Calculated properties

SnNi2La2 (Immm, No. 71) | HSE06 hybrid DFT | volume per atom 22.2 Å³ per atom
Cu2GeS3 (Cmc2_1, No. 36) | DFT (PBEsol) | volume per atom 17.9 Å³ per atom